crystal  system  theory  remark  result
Co(CH<sub>2</sub>CHCH) on Co/Si-terminated CoSi(100) with 15.4 preadsorbed Si atoms per nm²  1.17 nm² cell  rev-vdW-DF2  the surface itself rearranges  q<sub>Bader</sub>(ads) -1.81 e; adsorption-induced work function shift Δφ -0.35 eV; ω<sub>max</sub> of the adsorbate (harmonic) 3051 cm^-1
non-crystalline In–Ga–Zn oxide with [In]:[Ga]:[Zn] = 5:1:6  O atom (bonded to 2 In and 1 Zn; 1.56 Å from the defect) at an O vacancy holding two H (charge +2; as one H on metal and a hydroxyl; the missing O was bonded to 1 In, 1 Ga and 1 Zn; nearest metals Zn at 1.7 Å, Ga at 2.0 Å, In at 2.8 Å, Zn at 3.3 Å and Zn at 3.3 Å)  r2SCAN  not checked against measurements; a learned potential made the glass; without the cell's charged background, about 0.2 eV higher per unit of positive charge; with the core hole its sign may differ  initial-state O 1s core-level shift (CLS) from the mean O binding energy in the defect-free film 0.19 eV; defect-induced initial-state shift in the O 1s binding energy of the same atom 0.73 eV